{"formula": "reaction AlH2(Me-amd)* → AlH(Me-amd)* + H* on Al-terminated θ-CuAl2(001)", "case": "Me-amd: N,N'-dimethylacetamidinate", "xc": "rev-vdW-DF2", "remark": "this method missed its lab check", "barrier height from the adsorbed reactant to the transition state [eV]": 0.67, "Ea,app (from the gas-phase reactant) [eV]": -1.50}
{"formula": "dissociative (e,2e) ionization of gas-phase Mg(SH) to Mg⁺ and neutral SH", "xc": "PBE0-D3(BJ)//ωB97X-D3(BJ)", "remark": "not checked against measurements", "minimum energy thermochemically required for the reaction at 0 K [eV]": 9.66}